compound & symmetry & theory & result \\
\hline
orthorhombic InAlS$_3$ & Cmc2$_1$ & BEEF-vdW & V/N 24.0 Å3/atom \\
trigonal ScCuSe$_2$ & P$\bar{3}$m1 & HSE06 & calculated band gap 1.12 eV \\
rhombohedral RbNaPtH$_2$ & R3m & LDA & lowest zone-center optical phonon frequency (negative if imaginary) 49.10 cm-1; relative permittivity ε$_r$ (electronic contribution, averaged over directions) 4.114; direction-averaged n(0) 2.028; linear birefringence (e-ray index minus o-ray index) -0.237 \\
rhombohedral In$_4$GaP$_3$Sb$_2$ & R3m & r²SCANh+SOC & calculated band gap 0.28 eV \\